DFT results

According to r²SCAN, Li5TlZn [R3m, #160] has an E_form of -0.18 eV/atom. According to r²SCAN, the (010) surface of HfAsTe [Immm] has a workfunction of 4.93 eV. According to r²SCAN+rVV10, CoTaTi2 [Fm-3m, #225] has a mass density of 9.24 g/cm^3, a formation energy ΔE_cp relative to the most competing phases of 268 meV atom⁻¹, a cohesive energy of 5.73 eV/atom and a DOS at the Fermi level of 1.09 per eV per atom. According to r²SCAN, SrIr2Si2 [I4/mmm] has a net spin moment of 0.00 μ_B/atom.